We ran r2SCAN+rVV10 on barium diselenide (C2/c) (temperature: 300) and found that its c-axis lattice thermal conductivity at room temperature from the Boltzmann transport equation with r2SCAN is 1.04 W/m·K.

When GaInBaS4 (I-4) (wavelength: 266, thickness: 1200, diameter: 40, bias: 3, gap: HSE06, bands: semilocal) is calculated with a photodiode's simulation (drift-diffusion, with HSE06's gap and AMSET on r2SCAN's bands), the PD bandwidth is 7.07 GHz, the quantum efficiency at a wavelength of 266 nm is 100 %, the bandwidth-efficiency product is 7.07 GHz and the saturation current density J_sat is 588.6 A/cm².

When GaGeSe (R-3m) is calculated with r2SCAN+D4, the bulk modulus B is 36 GPa.

When beryllium tungstate (I4_1/amd) is calculated with DD-r2SCANH with spin-orbit coupling, the theoretical bandgap is 3.86 eV.

We ran r2SCAN, from the optical spectrum on K14Cu30Au15 (P4/mmm) (wavelength: 633, thickness: 10) and found that its Drude plasma energy ħω_p is 3.58 eV.

When TlInF6 (P1) is calculated with DD-r2SCANH with spin-orbit coupling, the theoretical bandgap is 6.38 eV.

We ran vdW-DF-cx on MoIn2S2 (P-6m2) and found that its ρ is 6.05 g/cm3, its decomposition energy ΔEd (compound minus competing phases) is 63 meV atom⁻¹ and its total DOS at the Fermi energy is 0.31 per eV per atom.

We ran r2SCAN+U on NiMgO2 (Fd-3m) and found that its maximum local moment m_max is 1.70 Bohr magnetons, its magnetic polarization J is 0.63 T and its energy of the lowest non-ferromagnetic order relative to the ferromagnetic state is 1 meV per magnetic atom.

When Co2DyB2 (I4/mmm) is calculated with r²SCAN, the ρ is 8.62 g/cm3, the decomposition energy ΔEd (compound minus competing phases) is -44 meV atom⁻¹ and the total DOS at the Fermi energy is 0.28 per eV per atom.

When a (10-13) slab of GaRhMg (P-3m1) is calculated with r²SCAN, the surface energy is 0.99 J/m².

We ran r²SCAN on Al3CaSiCON3 (R3m) and found that its V/N is 11.1 Å³/atom.

When a (131) slab of AlNiYSi (Cmcm) (treated as non-magnetic) is calculated with r²SCAN, the surface energy is 1.42 J/m².